Simulation summary

monoclinic ZrO2 (space group P21/c), interstitial Zr, charge +1, spin 1/2, about C1 symmetry, nucleus: Zr with 7 O at 2.13 to 2.44 Å and 2 Zr at 2.57 to 2.76 Å, part of the defect and with the most spin
functional: r2SCAN on HSE06 geometries
remark: not checked against measurements
quadrupolar coupling constant of ⁹¹Zr: -51.2 MHz